Calculated properties

monoclinic hafnium oxide, As$_{O}$ defect, O site surrounded by 3 Hf atoms averaging 2.08 Å away, m$_{tot}$(q = +1) = 0 μB, m$_{tot}$(q = 0) = 1 μB by HISS (remark: it has rearranged away from the named sites; a lower electronic state was found; one charge is never the lowest (negative U); the host also self-traps holes; such values missed their lab check) -> classical (Franck-Condon) emission energy for radiative hole capture at charge 0 2.34 eV, vertical hole photoionization energy of the defect in charge state +1 6.14 eV